Computed values

1. (0 1 0) orthorhombic NiCo₈Fe₂Mn surface (Cmm2, #35), d_slab = 5.2 Å: HSE12 density of states within about 0.2 eV of the Fermi energy 0.200 states/eV per atom, spin polarization P close to the Fermi level 20.06 %, maximum atom-resolved spin moment 3.829 μ_B
2. TaRuGe (P-6m2), (11-20) surface, 4.3 Å film: GAM work function 4.29 eV
3. Ti6PtNiSi8 (Pm): HSE density of states within about 0.4 eV of the Fermi energy 0.433 states/eV per atom
4. (1 1 0) tetragonal Pt₅Ru surface (P4/mmm, #123), d_slab = 7.7 Å: r²SCAN average nearest-neighbor distance ⟨d_NN⟩ 2.651 Å, slab thickness between the outermost nuclei 5.750 Å, separation of the closest pair of atoms 2.542 Å
5. Cu₇Ag, (100) slab, ~7 Å thick: N12-SX (remark: doubtful) work function 4.10 eV
6. monoclinic Zn₃Cu₂Au₄ (C2/m, #12): r2SCAN+SOC density of states within about 0.2 eV of the Fermi energy 0.271 states/eV per atom
7. Cr3Co (Cmcm), (001) surface, 6.0 Å film: r²SCAN (remark: doubtful) density of states within about 0.2 eV of the Fermi energy 0.896 states/eV per atom, spin polarization P close to the Fermi level 31.06 %, maximum atom-resolved spin moment 2.807 μ_B
8. monoclinic Y₂SrF₈ (C2/m, #12): PET-MAD-S 1.6 (machine-learned potential) formation energy -4.44 eV per atom